Simulation summary

Compound  Space group  System  Functional  Remark  Isotropic ³³S hyperfine coupling a [MHz]  Axial ³³S hyperfine coupling b (A∥ = a + 2b) [MHz]
C  Fd-3m  Mg on C's site next to S on C's site, charge -1, spin 1/2, about Cs symmetry, nucleus: S with 3 C at 1.71 to 1.84 Å and 1 Mg at 2.12 Å, part of the defect and with the most spin  r²SCAN on HSE06 geometries  this charge is never the stable one; probably depends on the cell's size; the isotropic part lacks core polarization  25.7  21.1
α-quartz silica  -  complex of sulfur substituting for oxygen and carbon substituting for silicon (SO–CSi), charge -1, spin 1/2, about C1 symmetry, nucleus: S with 1 Si at 1.97 Å, part of the defect, 3.05 Å from the atom with the most spin  PBEsol on HSE06 geometries  a lower, rearranged state exists; the isotropic part lacks core polarization  11.3  0.90